formula, space group, system, functional, remark, ²⁷Al Fermi contact coupling A_iso [MHz], ²⁷Al dipolar hyperfine coupling b (A∥ = a_iso + 2b) [MHz]
α-aluminum oxide, No. 167, "fluorine-on-oxygen substitution neighboring an aluminum monovacancy (FO–VAl), charge -1, spin 1/2, about C1 symmetry, nucleus: Al with 6 O at 1.82 to 2.01 Å, 1.87 Å from the atom with the most spin", HSE06 hybrid DFT, the isotropic part lacks core polarization, -19.8, 1.29
wurtzite aluminum nitride, No. 186, "nitrogen on the aluminum site (NAl), charge -3, spin 1/2, about C1 symmetry, nucleus: Al with 5 N at 1.83 to 2.17 Å, 1.97 Å from the atom with the most spin", HSE06 hybrid DFT, the isotropic part lacks core polarization, -13.5, 0.48